According to PBEsol, NaSr<sub>6</sub>O<sub>6</sub>(O<sub>2</sub>) in P2<sub>1</sub>/m has a formation energy per atom of -2.4 eV/atom.
According to SCAN, Sr<sub>2</sub>Ir<sub>3</sub>O<sub>9</sub> in Cmcm has a net magnetic moment μ of 0.0 μB per atom.
At the HSE06 level, Sr<sub>3</sub>As<sub>2</sub>S<sub>6</sub> in R3c shows a calculated direct gap E<sub>g</sub>^dir of 2.96 eV.
According to r2SCAN, Y9AcN10 in P4/nmm has a density ρ of 6.31 g/cm^3, an energy relative to competing phases of 31 meV/atom and a cohesive energy of 6.29 eV/atom.
At the RPBE against the same mixture relaxed again level, Zr<sub>5</sub>N<sub>6</sub> in P-3m1 (compare: mixture) shows a RPBE reaction energy for formation from the competing phases of 85 meV/atom.
At the r2SCAN level, BiAlO<sub>4</sub> in P-42<sub>1</sub>m shows a formation energy per atom of -1.9 eV/atom.
According to r2SCAN, CaUO<sub>4</sub> (calcium monouranate) in Cmmm has a modulus of rigidity of 48 GPa and an elastic modulus (E) of 126 GPa.
At the r2SCAN level, the (110) surface of Ti2CuAuSi2 in Pmn21 shows a surface formation energy of 1.8 J m⁻².